Computed values

[r²SCAN+U] orthorhombic BaCr₂O₄ in Pmmn, No. 59: Ba root mean square displacement (1D RMSD) at 298 K = 0.087 Å, Cr root mean square displacement (1D RMSD) at 298 K = 0.061 Å, O root mean square displacement (1D RMSD) at 298 K = 0.073 Å
[r²SCAN] monoclinic CaMo₂O₇ in P2₁, No. 4: most intense Raman peak = 969 cm^-1, integrated intensity of the strongest Raman line as a percentage of the total = 14, Raman efficiency dS/dΩ of the most intense line = 88 ×10⁻⁹ per cm per sr, Raman efficiency summed over all modes = 620 ×10⁻⁹ per cm per sr, average ion-clamped dielectric constant = 2.78
[r²SCAN+rVV10] monoclinic Ba₂AsP in Cm, No. 8: mean Ba on-site force constant = 67 N/m, mean As on-site force constant = 91 N/m, mean P on-site force constant = 83 N/m
[r²SCAN+SOC] monoclinic SnGe₄O₉ in C2, No. 5, p-type transport: thermopower S with 1e+18 carriers/cm³ at 300 K = 738 μV/K, thermopower S with 1e+19 carriers/cm³ at 300 K = 540 μV/K, thermopower S with 1e+20 carriers/cm³ at 300 K = 343 μV/K, thermopower S with 1e+21 carriers/cm³ at 300 K = 154 μV/K